Calculated properties

| Crystal | Space group | Functional | Volume per atom [Å³ per atom] |
|---|---|---|---|
| Zr-Ir-Be compound ZrIrBe | P-62m, No. 189 | r²SCAN | 15.6 |
| TlFe(SO<sub>4</sub>)<sub>2</sub> | C2/m, No. 12 | r²SCAN | 14.5 |